DFT results

ordered Zr0.5Ti0.5Nb2 (space group P-3m1) was studied in DFT (r2SCAN), where its crystallographic density Dx equals 7.59 g/cm3, its decomposition energy ΔEd (compound minus competing phases) equals 45 meV/atom, its crystal binding energy relative to isolated atoms equals 5.97 eV atom⁻¹ and its density of states at the Fermi energy equals 1.25 per eV per atom.

Within DFT (r2SCAN), H4Li2Sc (space group R-3m) is found to have a crystallographic density Dx of 1.61 g/cm3, a decomposition energy ΔEd (compound minus competing phases) of 81 meV/atom and a density of states at the Fermi energy of 0.17 per eV per atom.

NbNiSn (space group P63mc) was studied in DFT (r2SCAN), where its crystallographic density Dx equals 8.87 g/cm3, its decomposition energy ΔEd (compound minus competing phases) equals 83 meV/atom, its crystal binding energy relative to isolated atoms equals 4.99 eV atom⁻¹ and its density of states at the Fermi energy equals 0.42 per eV per atom.

Within DFT (r2SCAN), Cs2F6Pd (space group Fm-3m) is found to have a crystallographic density Dx of 4.42 g/cm3, a decomposition energy ΔEd (compound minus competing phases) of -70 meV/atom and a crystal binding energy relative to isolated atoms of 3.55 eV atom⁻¹.

Cd2K (space group Imma) was studied in DFT (r2SCAN), where its crystallographic density Dx equals 4.70 g/cm3, its decomposition energy ΔEd (compound minus competing phases) equals 18 meV/atom, its crystal binding energy relative to isolated atoms equals 1.09 eV atom⁻¹ and its density of states at the Fermi energy equals 0.60 per eV per atom.

PdSiSr (space group P213) was studied in DFT (r2SCAN), where its crystallographic density Dx equals 5.30 g/cm3, its decomposition energy ΔEd (compound minus competing phases) equals -59 meV/atom, its crystal binding energy relative to isolated atoms equals 4.33 eV atom⁻¹ and its density of states at the Fermi energy equals 0.20 per eV per atom.

Within DFT (r2SCAN), CsGaH3 (space group R-3m) is found to have a crystallographic density Dx of 2.99 g/cm3, a decomposition energy ΔEd (compound minus competing phases) of 14 meV/atom and a crystal binding energy relative to isolated atoms of 2.39 eV atom⁻¹.

HfIr2Sc (space group Fm-3m) was studied in DFT (r2SCAN), where its crystallographic density Dx equals 14.79 g/cm3, its decomposition energy ΔEd (compound minus competing phases) equals 43 meV/atom, its crystal binding energy relative to isolated atoms equals 7.20 eV atom⁻¹ and its density of states at the Fermi energy equals 0.78 per eV per atom.

Within r2SCAN+rVV10, Ca2SBr2 (space group R-3m) is found to have a crystallographic density Dx of 3.22 g/cm3, a decomposition energy ΔEd (compound minus competing phases) of 9 meV/atom and a crystal binding energy relative to isolated atoms of 4.46 eV atom⁻¹.

Measurements on PbBiO2Cl (Cmcm) find a density of 8.16 g/cm³ (perite). PbBiO2Cl (space group Cmcm) was studied in DFT (r2SCAN), where its crystallographic density Dx equals 8.13 g/cm3, its decomposition energy ΔEd (compound minus competing phases) equals -65 meV/atom and its crystal binding energy relative to isolated atoms equals 3.85 eV atom⁻¹.

NaBiF4 (sodium bismuth tetrafluoride) (space group P3) was studied in DFT (r2SCAN), where its crystallographic density Dx equals 6.50 g/cm3, its decomposition energy ΔEd (compound minus competing phases) equals -24 meV/atom and its crystal binding energy relative to isolated atoms equals 3.91 eV atom⁻¹.

HLi3S (space group P4/mbm) was studied in r2SCAN+rVV10, where its crystallographic density Dx equals 1.63 g/cm3, its decomposition energy ΔEd (compound minus competing phases) equals 51 meV/atom and its crystal binding energy relative to isolated atoms equals 3.10 eV atom⁻¹.